Calculated properties

Compound	Symmetry	System	Functional	Remark	Se Bader charge (mean of 6 atoms, 2.5 Å from defect centre) [e]	W Bader charge (mean of 6 atoms, 3.3 Å from defect centre) [e]	Se Bader charge (mean of 4 atoms, 4.1 Å from defect centre) [e]
2H-tungsten diselenide	P6_3/mmc	V(W), 2H polytype, experimental lattice constants, charge state 0	DFT-r2SCAN	the ground state's spin is unsure	-0.47	1.17	-0.54